Computed values

PBEsol run on SnPbSi4C3Ge3 (Cm) (remark: doubtful: the cell and its end members may not have kept one structure) finished: mixing enthalpy with respect to Cm Sn2Si4C3Ge3 and Cm Pb2Si4C3Ge3 = 106.9 meV per atom